Compound & Symmetry & Theory & Result \\
\hline
CsCl-type thallium monobromide & - & r2SCAN+rVV10 & occupation n_6s per Tl atom 1.9; band center ε_6s − E$_{VBM}$ of occupied Tl states -3.88 eV; occupation n_6p per Tl atom 0.9; occupation n_4p per Br atom 5.4; band center ε_4p − E$_{VBM}$ of occupied Br states -1.70 eV \\
La$_3$Cu$_2$In$_3$ & P-62m & DFT-r2SCAN & occupation n_5s per In atom 1.2; barycentre of the filled part of the In 5s band referenced to the Fermi energy -5.45 eV; occupation n_5p per In atom 2.1; barycentre of the filled part of the In 5p band referenced to the Fermi energy -1.87 eV \\
ScRuB4 & Pbam & DFT-r2SCAN & occupation n_3d per Sc atom 1.7; barycentre of the filled part of the Sc 3d band referenced to the Fermi energy -3.59 eV; occupation n_4d per Ru atom 7.0; barycentre of the filled part of the Ru 4d band referenced to the Fermi energy -3.61 eV; occupation n_2p per B atom 2.5; barycentre of the filled part of the B 2p band referenced to the Fermi energy -5.14 eV \\
YNiSi$_3$ & I4mm & DFT-r2SCAN & occupation n_4d per Y atom 2.3; barycentre of the filled part of the Y 4d band referenced to the Fermi energy -3.78 eV; occupation n_3d per Ni atom 8.9; barycentre of the filled part of the Ni 3d band referenced to the Fermi energy -3.25 eV; occupation n_3p per Si atom 2.8; barycentre of the filled part of the Si 3p band referenced to the Fermi energy -4.60 eV \\
MnInF$_5$ & C2/c & r2SCAN+U & occupation n_3d per Mn atom 5.1; band center ε_3d − E$_{VBM}$ of occupied Mn states -1.80 eV; occupation n_5s per In atom 0.4; band center ε_5s − E$_{VBM}$ of occupied In states -7.01 eV; occupation n_5p per In atom 0.5; band center ε_5p − E$_{VBM}$ of occupied In states -5.18 eV \\
SrZnGa2Al & I-4m2 & DFT-r2SCAN & occupation n_3d per Zn atom 10; barycentre of the filled part of the Zn 3d band referenced to the Fermi energy -7.56 eV; occupation n_4s per Ga atom 1.2; barycentre of the filled part of the Ga 4s band referenced to the Fermi energy -6.77 eV; occupation n_4p per Ga atom 2.8; barycentre of the filled part of the Ga 4p band referenced to the Fermi energy -2.69 eV \\
BiNiO3 & R-3 & r2SCAN+U & occupation n_6s per Bi atom 1.5; barycentre of the filled part of the Bi 6s band referenced to the Fermi energy -9.16 eV; occupation n_6p per Bi atom 1.2; barycentre of the filled part of the Bi 6p band referenced to the Fermi energy -4.91 eV; occupation n_3d per Ni atom 8.2; barycentre of the filled part of the Ni 3d band referenced to the Fermi energy -3.44 eV \\
VO$_2$Te & C2/m & r2SCAN+U+rVV10 & occupation n_5p per Te atom 3.7; barycentre of the filled part of the Te 5p band referenced to the Fermi energy -2.81 eV \\
Ni$_3$Cr$_2$V(PO$_4$)$_6$ & R3 & r2SCAN+U & occupation n_3d per Ni atom 8.1; barycentre of the filled part of the Ni 3d band referenced to the Fermi energy -2.58 eV; occupation n_3d per Cr atom 4.0; barycentre of the filled part of the Cr 3d band referenced to the Fermi energy -2.91 eV; occupation n_3d per V atom 2.9; barycentre of the filled part of the V 3d band referenced to the Fermi energy -4.89 eV \\
La$_6$CBi$_2$N & Fm-3m & r2SCAN+rVV10 & occupation n_5d per La atom 2.0; barycentre of the filled part of the La 5d band referenced to the Fermi energy -2.09 eV; occupation n_4f per La atom 0.2; barycentre of the filled part of the La 4f band referenced to the Fermi energy -1.76 eV; occupation n_2p per C atom 3.0; barycentre of the filled part of the C 2p band referenced to the Fermi energy -1.92 eV \\
K$_2$LaBiO$_4$ & P2/m & DFT-r2SCAN & occupation n_6s per Bi atom 1.8; band center ε_6s − E$_{VBM}$ of occupied Bi states -8.70 eV; occupation n_6p per Bi atom 1.4; band center ε_6p − E$_{VBM}$ of occupied Bi states -3.57 eV; occupation n_2p per O atom 5.0; band center ε_2p − E$_{VBM}$ of occupied O states -2.08 eV \\
Gd8Sn3O8 & C2/m & DFT-r2SCAN & occupation n_5p per Sn atom 3.1; barycentre of the filled part of the Sn 5p band referenced to the Fermi energy -1.65 eV; occupation n_2p per O atom 4.8; barycentre of the filled part of the O 2p band referenced to the Fermi energy -5.14 eV \\
Ti$_2$RhAuAl$_2$ & P-6m2 & DFT-r2SCAN & occupation n_3d per Ti atom 2.9; barycentre of the filled part of the Ti 3d band referenced to the Fermi energy -1.83 eV; occupation n_4d per Rh atom 8.4; barycentre of the filled part of the Rh 4d band referenced to the Fermi energy -2.97 eV; occupation n_5d per Au atom 9.5; barycentre of the filled part of the Au 5d band referenced to the Fermi energy -5.99 eV \\
C6H9N15O4 & P-1 & r2SCAN+rVV10 & occupation n_2p per N atom 3.1; band center ε_2p − E$_{VBM}$ of occupied N states -5.80 eV \\
SrTa$_4$O$_{11}$ & P6$_3$22 & DFT-r2SCAN & occupation n_5d per Ta atom 2.3; band center ε_5d − E$_{VBM}$ of occupied Ta states -3.60 eV; occupation n_2p per O atom 4.9; band center ε_2p − E$_{VBM}$ of occupied O states -2.21 eV \\
Zr2Ru3Ga2 & C2/m & DFT-r2SCAN & occupation n_4p per Ga atom 2.2; barycentre of the filled part of the Ga 4p band referenced to the Fermi energy -3.41 eV \\